- reaction MoO2(acac)2(g) + 2 SiH4(g) → Mo(s) + 2 Hacac(g) + 2 SiO(g) + 3 H2(g), Hacac: acetylacetone (enol), acac: acetylacetonate: RPBE//rev-vdW-DF2 (remark: this method missed its lab check, putting depositions too far uphill) electronic energy change of the reaction, ΔE 2.68 eV, ΔG_rxn (200 °C, each gas at 1 bar) -0.11 eV, ΔG_rxn (300 °C, each gas at 1 bar) -0.67 eV, ΔG_rxn (400 °C, each gas at 1 bar) -1.23 eV